formula; symmetry; system; theory; atomic volume [Å^3/atom]
AcH2; Fm-3m; -1.5% axial strain in the [111] direction; r2SCAN meta-GGA; 17.1
Sr2TiSnO6; P4/mmm; at 2.5 GPa; DFT (PBEsol); 12.4